DFT results

Ca6Zn5Ga (No. 12), Mg substituting for Zn (MgZn) (site 2 of 3), substituted fraction x = 1/15
functional: PBEsol
substitutional energy: 0.35 eV

Y3SeS2 (No. 164), Sc substituting for Y (ScY) (next to 6 S), substituted fraction x = 1/12
functional: HSE06
substitutional energy: 0.56 eV

Pt4Pd3Al (No. 12), In substituting for Al (InAl), substituted fraction x = 1/4
functional: PET-OMat-S (machine-learned potential)
substitutional energy: 1.36 eV

Hf4SnC2Se (P-6m2), Cl substituting for Se, 1 in 4
functional: PBEsol
remark: doubtful
substitutional energy: 0.63 eV

γ′-TaCo3, Mn substituting for Ta (MnTa), substituted fraction x = 1/8
functional: PBEsol
substitutional energy: 1.70 eV

Sr2SnO4 (No. 64), Ti substituting for Sr (TiSr), substituted fraction x = 1/8
functional: PBEsol
remark: doubtful: two programs disagree under PBEsol
substitutional energy: 0.98 eV

B1 InN, Ag substituting for In (AgIn), substituted fraction x = 1/16
functional: HSE06
remark: doubtful: it includes the strain energy of another functional's geometry
substitutional energy: 3.91 eV

hexagonal GaTe (No. 194), In substituting for Te (InTe), substituted fraction x = 1/16
functional: rVV10
substitutional energy: 1.85 eV

Sn2InSbTe5 (No. 4), Hg substituting for Sb (HgSb), substituted fraction x = 1/4
functional: BEEF-vdW
remark: doubtful: it includes the strain energy of another functional's geometry
substitutional energy: 1.07 eV

PNO (No. 24), Si substituting for P (SiP), substituted fraction x = 1/12
functional: MACE-MPA-0+D3(BJ) (machine-learned potential)
substitutional energy: -1.28 eV

rutile GeO2 (P42/mnm), Pd substituting for Ge, 1 in 16
functional: r²SCAN
substitutional energy: 4.26 eV

SrGe2O5 (P-1), Al substituting for Ge (site 1 of 3), 1 in 8
functional: r²SCAN
substitutional energy: -1.83 eV

Pb2TiNbO6 (No. 225), Al substituting for Pb (AlPb), substituted fraction x = 1/8
functional: PET-MAD-S 1.6 (machine-learned potential)
substitutional energy: 0.91 eV

purple plague (AuAl$_2$) (Fm$\bar{3}$m), substitutional bismuth on the aluminum site, 1 out of 32
functional: SG4
remark: doubtful
substitutional energy: 1.41 eV

Hf2Zr2N3 (No. 8), S substituting for N (SN) (site 3 of 6), substituted fraction x = 1/18
functional: r²SCAN
substitutional energy: 2.11 eV

TaNb3As2P2 (No. 5), Pb substituting for As (PbAs) (site 2 of 2), substituted fraction x = 1/8
functional: PET-MAD-S 1.6 (machine-learned potential)
substitutional energy: 3.24 eV

RuAsO4 (No. 109), H substituting for O (HO) (next to 2 As and 1 Ru), substituted fraction x = 1/16
functional: OFR2
remark: doubtful: it includes the strain energy of another functional's geometry
substitutional energy: 2.62 eV

Pt3In7 (No. 229), Mn substituting for Pt (MnPt), substituted fraction x = 1/12
functional: PBEsol
substitutional energy: 2.33 eV

CaMgS2O8 (No. 164), Cu substituting for Mg (CuMg), substituted fraction x = 1/6
functional: PBEsol
substitutional energy: 6.15 eV

TiCu2Al (No. 225), Pt substituting for Cu (PtCu), substituted fraction x = 1/16
functional: HSE06
remark: doubtful: it includes the strain energy of another functional's geometry
substitutional energy: -2.10 eV

CsHg (No. 2), Cd substituting for Hg (CdHg) (9-fold site), substituted fraction x = 1/16
functional: PBEsol
substitutional energy: 0.47 eV

Sc3Te4 (No. 65), La substituting for Sc (LaSc) (site 1 of 2), substituted fraction x = 1/12
functional: MS-PBEl
remark: doubtful: it includes the strain energy of another functional's geometry
substitutional energy: -0.26 eV

ScGe2TaO8 (I-4), Mo substituting for Ta, 1 in 4
functional: r²SCAN
substitutional energy: 4.42 eV

hexagonal delafossite ScCuO2, Mo substituting for Sc (MoSc), substituted fraction x = 1/8
functional: r2SCAN+rVV10
substitutional energy: 5.56 eV